| crystal | symmetry | system | functional | remark | result | measured |
|---|---|---|---|---|---|---|
| orthorhombic CrSe (chromium(II) selenide) | Cmcm | - | PET-OMat-S (machine-learned potential) | - | formation energy per atom -0.3 eV atom⁻¹ | - |
| tetragonal Ir-Rh-In compound IrRh$_{6}$In | P4/mmm | -1.5% axial strain in the [001] direction | PET-OMAD-S (machine-learned potential) | - | volume 14 Å³ per atom | - |
| monoclinic uranium zirconium oxide (UZr$_{2}$O$_{6}$) | C2/m | - | PBEsol | doubtful | computed band gap 0.0 eV | - |
| rhombohedral Co-Pd compound CoPd | R$\bar{3}$m | external pressure of 12 GPa | PBEsol+SOC | - | magnetic moment per atom 1.1 Bohr magnetons per atom | CoPd (Fm-3m) at ambient pressure: saturation moment per atom 1.16 μB (extrapolated to 0 K and infinite field, magnetic induction) |
| inverse spinel magnesium orthotitanate | Imma | +1.5% equibiaxial strain in (001) | PET-MAD-S 1.6 (machine-learned potential) | - | total energy per atom referenced to zero strain 3.175 meV/atom; average in-plane normal stress (+ tensile, − compressive) 3.131 GPa | - |
| tetragonal Mn-Pd-Co compound MnPd$_{2}$Co | I4/mmm | - | HSE12 | - | electronic density of states near the Fermi level (within about 0.2 eV) 0.297 states/eV per atom; spin polarization near E$_{F}$ -38.69 %; highest spin moment of any atom 4.312 μB | - |
| orthorhombic Ta-Co-Ru-Al compound TaCoRuAl$_{5}$ | Pmm2 | - | r2SCAN | - | formation energy per atom -0.4 eV atom⁻¹ | - |
| triclinic C$_{6}$H$_{6}$In$_{2}$F$_{2}$O$_{4}$ | P$\bar{1}$ | - | HSE06+D3 | - | computed band gap 4.5 eV | - |